Crystal, System, Method, Remark, Result
perovskite-phase CaTiO3 with La occupying 4 of the Ca sites and Sc occupying 4 of the Ti sites in 8 formula units, "one special quasirandom structure, stress-free, space group P1, pseudo-cubic axes ordered a ≤ b ≤ c", r2SCAN+rVV10, not checked against measurements; the perovskite cell's tilts and polarity may come from its cation order, average bond angle at anions shared by neighboring octahedra 152.3 deg; maximum deviation from 90° of the angles between lattice vectors 0.9 deg
perovskite-phase SrTiO3 with Ca occupying 4 of the Sr sites and Zr occupying 4 of the Ti sites in 8 formula units, "one special quasirandom structure, stress-free, space group P1, pseudo-cubic axes ordered a ≤ b ≤ c", LDA, not checked against measurements; the perovskite cell's tilts and polarity may come from its cation order, average bond angle at anions shared by neighboring octahedra 153.8 deg; maximum deviation from 90° of the angles between lattice vectors 0.7 deg
Ruddlesden–Popper (RP) compound Ba5Zr4O13, "stress-free, space group Ccce, the ideal Ruddlesden-Popper cell's axes a ≤ b", r2SCAN+rVV10, not checked against measurements; its symmetry isn't settled, average bond angle at anions shared by neighboring octahedra 179.2 deg
perovskite-phase CaTiO3 with Na occupying 2 of the Ca sites and Ta occupying 2 of the Ti sites in 8 formula units, "one special quasirandom structure, stress-free, space group P1, pseudo-cubic axes ordered a ≤ b ≤ c", r2SCAN+rVV10, not checked against measurements; the perovskite cell's tilts and polarity may come from its cation order, average bond angle at anions shared by neighboring octahedra 154.2 deg; maximum deviation from 90° of the angles between lattice vectors 1.0 deg
Ruddlesden–Popper (RP) compound Ca5Ti4O13, "fully relaxed, space group Cmc2_1, axes of the ideal Ruddlesden-Popper cell with a ≤ b", PBEsol, not checked against measurements, average bond angle at anions shared by neighboring octahedra 154.6 deg; maximum deviation from 90° of the angles between lattice vectors 0.9 deg